CaPtGeSi2 in I4mm by r2SCAN -> formation energy per atom -0.64 eV/atom
MgLa2SiO6 in I4/m by LDA (remark: doubtful: it includes the strain energy of another functional's geometry) -> formation energy per atom -3.62 eV/atom
Al5Ga in Cmmm by HSE06 (remark: doubtful: it includes the strain energy of another functional's geometry) -> formation energy per atom 0.03 eV/atom
Zr5TiO6 in P-6 by HSE06 -> formation energy per atom -2.75 eV/atom
Mn4FeNi3 in Fmm2 by PBEsol (remark: doubtful) -> formation energy per atom 0.01 eV/atom
BaAsPN4 in Cc by LDA (remark: doubtful: it includes the strain energy of another functional's geometry) -> formation energy per atom -0.64 eV/atom
SrTl2P2 in P63/mmc by optPBE-vdW -> formation energy per atom -0.38 eV/atom
Ba4N2HI in R-3m by LDA (remark: doubtful: it includes the strain energy of another functional's geometry) -> formation energy per atom -1.02 eV/atom